Relaxed structures from a DFT study of the reaction SiH3CH3* → CH3* + SiH3* on Ru/Si-terminated CsCl-type RuSi(110) precovered with 13.4 O per nm²

They can include metastable forms and reference structures, such as a clean host or a free molecule. Learned potentials proposed many of the starting structures, and made any amorphous part.

A slab (O13Ru32Si32), relaxed in rev-vdW-DF2 with the first 32 atoms held:
77
Lattice="10.1525 0 0 -3.3842 9.5719 0 0 0 25" pbc="T T F"
Ru 0.846 1.196 6
Si 3.384 1.196 6
Ru 5.922 1.196 6
Si 8.46 1.196 6
Si 0 3.59 6
Ru 2.538 3.59 6
Si 5.076 3.59 6
Ru 7.614 3.59 6
Ru -0.846 5.982 6
Si 1.692 5.982 6
Ru 4.23 5.982 6
Si 6.768 5.982 6
Si -1.692 8.375 6
Ru 0.846 8.375 6
Si 3.384 8.375 6
Ru 5.922 8.375 6
Si 0 0 8.072
Ru 2.538 0 8.072
Si 5.076 0 8.072
Ru 7.614 0 8.072
Ru -0.846 2.393 8.072
Si 1.692 2.393 8.072
Ru 4.23 2.393 8.072
Si 6.768 2.393 8.072
Si -1.692 4.786 8.072
Ru 0.846 4.786 8.072
Si 3.384 4.786 8.072
Ru 5.922 4.786 8.072
Ru -2.538 7.179 8.072
Si 0 7.179 8.072
Ru 2.538 7.179 8.072
Si 5.076 7.179 8.072
Ru 0.806 1.185 10.049
Ru 2.533 3.588 10.028
Ru -0.868 5.985 10.033
Ru 0.876 8.347 10.003
Ru 5.912 8.391 10.023
Si 3.356 1.179 10.062
Ru 5.974 1.228 10.134
Si 8.426 1.199 10.111
Si -0.007 3.594 10.13
Si 5.044 3.63 10.086
Ru 7.626 3.595 10.055
Si 1.662 5.932 10.11
Ru 4.258 5.996 10.082
Si 3.354 8.382 10.126
Si 6.76 5.96 10.247
Si -1.682 8.302 10.169
Ru 4.143 2.325 11.998
Ru -0.72 9.508 12.024
Ru -0.823 2.367 12.09
Ru 2.527 7.024 12.062
Ru 7.4 7.336 12.118
Ru 4.376 9.414 12.123
Ru 5.932 4.624 12.21
Ru 0.861 4.673 12.195
Si 0.311 0.231 12.377
Si 6.392 2.174 12.597
Si 4.768 6.588 12.89
O 0.795 6.512 13.025
O 2.716 8.737 13.101
O 7.825 1.613 13.221
O 2.675 1.659 13.194
O 4.241 3.928 13.247
O -0.91 4.154 13.171
Si 7.94 5.185 13.239
O 5.558 7.922 13.422
Si 1.387 2.623 13.537
Si -0.392 7.622 13.481
Si 1.27 9.505 13.465
Si 2.826 4.69 13.616
O 0.294 1.37 13.816
O 5.309 1.442 13.792
O 3.504 6.161 14.041
O -1.585 6.551 14.082
O 0.517 8.527 14.613
O 2.016 3.673 14.705
